PBEsol+SOC predicts that Fe₂RuCo₃Ga₆ in C2/m, no. 12 (remark: doubtful: the result may owe much to the strain of another method's geometry) has a net magnetic moment of 0.17 μB/atom. PET-OMat-S (machine-learned potential) gives Ni₂CuAl₃ in Cmmm, no. 65 a shear modulus (Hill average) of 64.25 GPa, a Young's modulus (Hill average) of 167.8 GPa, a Poisson's ratio (Hill average) of 0.306, a longitudinal speed of sound in a polycrystal of 6.261 km/s, a transverse speed of sound in a polycrystal of 3.311 km/s and an elastic Debye temperature of 476.5 K. GGA-PBEsol gives Sc4AsTe3 in Cmmm a density of states within about 0.2 eV of the Fermi level of 0.543 states/eV per atom, a shear modulus (Hill average) of 40.28 GPa, a Young's modulus (Hill average) of 102.1 GPa, a Poisson's ratio (Hill average) of 0.268, a longitudinal speed of sound in a polycrystal of 4.741 km/s and a transverse speed of sound in a polycrystal of 2.670 km/s. HSE predicts that SnTaSbO6 in C2 has a mean electron effective mass of 0.45 m_e. EV93 gives Sr₂MgAs₂ in Cmc2₁, no. 36 a computed band gap of 1.44 eV. GGA-PBEsol gives HfPd₂P₂ in P3̄m1, no. 164 a volume of 16.0 Å³/atom. r2SCAN+D3(BJ) gives cinnabar (mercury sulfide) ((112̄0) in-plane biaxial strain of +1.6%) a lowest optical phonon at the zone centre (negative if imaginary) of 35.61 cm⁻¹. GGA-PBEsol gives AgCuIn₂SeSTe₂ in P1, no. 1 a transverse speed of sound in a polycrystal of 1.742 km/s and an elastic Debye temperature of 193.5 K. r²SCAN predicts that TiCu₂Ga in Fm3̄m, no. 225 has a density of states within about 0.2 eV of the Fermi level of 0.397 states/eV per atom, a mean Fermi velocity of 5.252 10⁵ m/s, a Drude plasma energy (mean over directions) of 4.846 eV and a resistivity times mean free path, ρλ (mean over directions) of 11.54 10⁻¹⁶ Ω m². HSE12 predicts that ordered Mg₀.₂₅Cd₀.₇₅O in P4̄3m, no. 215 (+1.5% uniaxial strain parallel to [110]) (remark: without LO-TO splitting) has a highest zone-center phonon frequency of 510 cm-1. HSE gives YRuSi in P4/nmm, no. 129 (at the lattice parameters of YNiSi) a computed band gap of 0.00 eV. PET-OMAD-S (machine-learned potential) predicts that CaLaSe2 in P4/mmm has a shear modulus (Hill average) of 28.68 GPa, a Young's modulus (Hill average) of 74.02 GPa, an elastic constant C11 of 96.78 GPa, an elastic constant C12 of 64.59 GPa, an elastic constant C13 of 16.11 GPa and an elastic constant C33 of 142.2 GPa. GAM gives AuCdAlTe₃ in Cm, no. 8 a lowest optical phonon at the zone centre (negative if imaginary) of 17.12 cm⁻¹. HSE gives Li₅CdCu₄ in Cmmm, no. 65 a density of states within about 0.2 eV of the Fermi level of 0.248 states/eV per atom. GGA-PBEsol predicts that RbKPdBr4 in Pmmm (+2.25% shear strain between [001] and [100]) (remark: doubtful) has a static dielectric constant of 5.6. SevenNet-l3i5 (machine-learned potential) predicts that Zr₆MnIn₂ in P6̄2m, no. 189 (remark: without LO-TO splitting) has a highest zone-center phonon frequency of 161 cm-1. r²SCAN predicts that Mg₂Zn₂SSe₃ in P3m1, no. 156 (+1% uniaxial strain parallel to [112̄0]) has a static dielectric constant of 8.2. r²SCAN predicts that ordered Mg₀.₇₅Hg₀.₂₅Te in P4̄3m, no. 215 (at a pressure of 2 GPa) has a lowest optical phonon at the zone centre (negative if imaginary) of 27.14 cm⁻¹. HSE predicts that MnRhPtGa in F-43m has a computed band gap of 0.00 eV. HSE gives MgCd₃SeSTe₂ in Pm, no. 6 a highest zone-centre vibration of the computed cell of 299.9 cm⁻¹ and an energy of mixing from MgCd3Se2Te2 and MgCd3S2Te2 in the Amm2 structure of 1.747 meV/atom. MACE-MPA-0+D3(BJ) (machine-learned potential) gives Ba₃Lu₄O₉ in R32, no. 155 a formation energy of -3.51 eV/atom. GGA-PBEsol predicts that Mo₂Si₃C₅ in R3m, no. 160 (remark: without LO-TO splitting) has a highest zone-center phonon frequency of 788 cm-1. GGA-PBEsol gives Ta₃NbAs₄O₄ in P1, no. 1 a formation energy of -1.30 eV/atom. GGA-PBEsol gives HgPbZn₃S₃Te₂ in Cm, no. 8 a mean electron effective mass of 0.27 m_e.